When Cu2BiInSe4 (I-42m) is calculated with PBE0, the absorption edge at α = 10 μm⁻¹ is 2.423 eV, the reflectance at 589 nm is 30.66 %, the 589 nm refractive index is 3.481, the extinction coefficient k at 589 nm is 0.016, the 193 nm refractive index is 2.347 and the extinction coefficient k at 193 nm is 2.100.
When C6H4BCl3N2Se (C2/m) (under 3 GPa pressure) is calculated with HSE06+D3(BJ), the conduction-band effective mass is 2.17 m0.